We ran MACE-MPA-0 (machine-learned potential) on orthorhombic dimolybdenum carbide and found that its volume is 12.4 Å³ per atom. We ran PBE on trigonal LaScO3 (lanthanum scandate) [P3m1] and found that its formation energy is -3.32 eV per atom. We ran PBE on monoclinic GeSi5 [P2/m] and found that its formation energy is 0.01 eV per atom. We ran PBEsol on InGaTe2 [I222] and found that its formation energy is -0.22 eV per atom.